DFT results

Calculations on tetragonal HgPbS2 (P-4m2) with RPA@r2SCAN (remark: doubtful: the cell and its end members may not have kept one structure) yield an E_mix (ref. HgS and PbS, both F-43m) of 28.16 meV atom⁻¹.